ScPSe4 in #12 was studied in r²SCAN+rVV10, where its effective hole mass along a direction tilted 17° from the normal to the b–c plane equals 0.76 m_e, its hole eff. mass (b direction) equals 2.8 m_e and its mh* (17° from c) equals 5.5 m_e.
Within r²SCAN+U, CeCr(BO3)2 in #148 is found to have an ab-plane effective electron mass of 3.3 m_e and an electron effective mass along [001] of 4.6 m_e.
Within DFT-r2SCAN, K4Cd2PbSn in #38 is found to have an electronic band gap at the r2SCAN level without SOC of 0.14 eV.
Within DFT-r2SCAN, BaPtAl2 in #63 is found to have a DOS at the Fermi level (SOC included) of 0.53 per eV per atom.